r²SCAN+rVV10 run on La2OSn [P4/nmm] finished: formation energy = -2.1 eV/atom
r2SCAN run on CeNiPb [F-43m] finished: formation energy = -0.5 eV/atom
r2SCAN run on C3Hf2Mo2 [R-3m] finished: formation energy = -0.6 eV/atom
PBEsol run on PdTi3Zn2 [P4mm] finished: formation energy = -0.3 eV/atom
r2SCAN run on N2ScTi [R-3m] finished: formation energy = -2.1 eV/atom
r²SCAN+U run on Ca24Co5CrO36 [P-3] finished: formation energy = -2.7 eV/atom
r2SCAN run on ordered AgGa0.5Al0.5O2 [P-3m1] finished: formation energy = -1.8 eV/atom
optB86b-vdW run on InGe7F32 [I-43m] finished: formation energy = -2.3 eV/atom
PBEsol run on Al35As36Cu [P-3m1] finished: formation energy = -0.2 eV/atom
r²SCAN+U run on NiO4Te [P2_1/c] finished: formation energy = -1.2 eV/atom
r2SCAN run on Bi2Ca3Pd [Pnma] finished: formation energy = -1.0 eV/atom
r2SCAN run on UCoGa [P-62m] finished: formation energy = -0.3 eV/atom